First-principles data

Task: estimate the r2SCAN + Landauer transport result for the Σ31 (7-32)[11-2] symmetric tilt grain boundary in CsCl-type IrAl (remark: this method missed its lab check on pure metals' clean boundaries; may not be converged).
Answer: specific resistance 7.95 fΩ m², mean electron reflection probability 71.3 % and Landauer conductance per area 0.08968 ×10¹⁵ S/m²

Task: estimate the PBEsol + Landauer transport result for the Σ39 (752)[-111] symmetric tilt grain boundary in fcc Cu (remark: the same calculation in r2SCAN missed its lab check).
Answer: specific resistance 0.145 fΩ m², mean electron reflection probability 14.3 % and Landauer conductance per area 0.9875 ×10¹⁵ S/m²

Q: What does PBEsol + Landauer transport give for the C54 TiSi₂ (123) twin boundary (axes labelled so that a < b < c) (remark: the same calculation in r2SCAN missed its lab check on pure metals' clean boundaries; a lower structure may exist)?
A: The specific resistance is 2.02 fΩ m², the mean electron reflection probability is 55.4 % and the Landauer conductance per area is 0.2746 ×10¹⁵ S/m².

Q: What does r2SCAN + Landauer transport give for the Σ3 (771)/(113)[1-10] asymmetric tilt grain boundary in fcc Ag (remark: this method missed its lab check)?
A: The specific resistance is 0.0885 fΩ m², the mean electron reflection probability (incident from the (771) grain) is 9.03 %, the mean electron reflection probability (incident from the (113) grain) is 5.55 % and the Landauer conductance per area is 0.8239 ×10¹⁵ S/m².

Task: estimate the LAK + Landauer transport result for the Σ83 (735)[11-2] symmetric tilt grain boundary in bcc Mo (remark: the same calculation in r2SCAN missed its lab check).
Answer: specific resistance 0.867 fΩ m², mean electron reflection probability 49.9 % and Landauer conductance per area 0.5755 ×10¹⁵ S/m²

Task: estimate the PBEsol + Landauer transport result for the Σ3 (22-1)/(001)[1-10] asymmetric tilt grain boundary in bcc Nb (remark: the same calculation in r2SCAN missed its lab check).
Answer: specific resistance 0.504 fΩ m², mean electron reflection probability (incident from the (22-1) grain) 48.5 %, mean electron reflection probability (incident from the (001) grain) 49.8 % and Landauer conductance per area 0.9754 ×10¹⁵ S/m²

Task: estimate the r2SCAN + Landauer transport result for the (20-25) twin boundary in WC-type WC (remark: this method missed its lab check on pure metals' clean boundaries; a lower structure may exist).
Answer: specific resistance 17.5 fΩ m², mean electron reflection probability 81.5 % and Landauer conductance per area 0.04653 ×10¹⁵ S/m²

Q: What does r2SCAN + Landauer transport give for the fcc Cu(111) / ~10 Å melt-quenched TiN / fcc Cu(111) junction (selected as lowest-energy of 3 small samples, stacking from the bottom, close-packed rows parallel, aligned leads) (remark: this method missed its lab check on sharp joins of pure metals; a learned potential made the glass)?
A: The specific resistance is 4.50 fΩ m², the mean electron reflection probability is 83.4 % and the Landauer conductance per area is 0.1854 ×10¹⁵ S/m².

Task: estimate the PBEsol + Landauer transport result for the fcc Ir(111)–fcc Ir(111) contact with a bcc Ta(110) interlayer 4 monolayers thick (bottom layer first, near-coincidence cell with 6, 5 and 6 surface unit cells, strain no more than 0.9%, twist angles between neighbouring crystals' close-packed directions θ_1 = 19°, θ_2 = 19°, leads mutually twinned) (remark: the same calculation in r2SCAN missed its lab check on sharp joins of pure metals; an idealized interface).
Answer: specific resistance 1.41 fΩ m², mean electron reflection probability 73.1 % and Landauer conductance per area 0.5164 ×10¹⁵ S/m²

Task: estimate the PBEsol + spin-orbit coupling + Landauer transport result for the Σ13 (320)[001] symmetric tilt grain boundary in bcc W (remark: the same calculation in r2SCAN missed its lab check).
Answer: specific resistance 1.31 fΩ m², mean electron reflection probability 50.4 % and Landauer conductance per area 0.3847 ×10¹⁵ S/m²

Task: estimate the PBEsol + Landauer transport result for the W2N (fcc metal with ordered N in half of its octahedral holes)(001) / fcc Ir(111) junction (listed from the bottom up, matched at 5:15 surface cells, strained by up to 2.1%, each crystal's close-packed rows turned from the last one's by 4°) (remark: the same calculation in r2SCAN missed its lab check on sharp joins of pure metals; an idealized interface; may not be converged; a lower structure may exist).
Answer: specific resistance 2.25 fΩ m², mean electron reflection probability (incident from the lower W2N) 56.8 %, mean electron reflection probability (incident from the upper Ir) 84.0 % and Landauer conductance per area 0.3127 ×10¹⁵ S/m²

Task: estimate the LAK + Landauer transport result for the (111)-oriented Al₃Sc–F–Al₃Sc sandwich with AuCu3-type leads and 8.1 interlayer atoms per nm² (listed bottom first, close-packed rows parallel across the junction, the two leads twinned) (remark: the same calculation in r2SCAN missed its lab check on sharp joins of pure metals; an idealized interface; a lower structure may exist).
Answer: specific resistance 2.71 fΩ m², mean electron reflection probability 59.4 % and Landauer conductance per area 0.2192 ×10¹⁵ S/m²